Calculated properties

- α-cristobalite SiO2(101) slab with single (Q3) silanols at a coverage of 4.9 nm⁻², S atom (in Cl2HMoOS; bonded to H and Mo; accepting an H bond from O) of the adsorbed product of the step O-MoOCl3* + H2S → O-MoOCl2(SH)* + HCl (earlier: MoOCl4 binds at O-H and loses Cl as HCl), adsorbate coverage of 0.61 per nm²: r2SCAN on r2SCAN+rVV10 geometries (remark: the product may have lower forms) ground-state QTAIM charge of S -0.32 e, S Bader charge (core-hole state, incl. hole charge) -0.24 e, screening electrons gained by the adsorbate with the core hole (Bader count, which overstates charge transfer) 0.16
- fluorinated monoclinic HfO2(-111), with 18.3 F per nm², S atom (bonded to H and C, and to Hf of the surface) of intact adsorbed EtSH, coverage 0.76 per nm²: r2SCAN on r2SCAN+rVV10 geometries (remark: the surface is metastable, as it has a lower form; a bond of the surface opens) ground-state QTAIM charge of S -0.05 e, S Bader charge (core-hole state, incl. hole charge) -0.06 e, screening electrons gained by the adsorbate with the core hole (Bader count, which overstates charge transfer) 0.17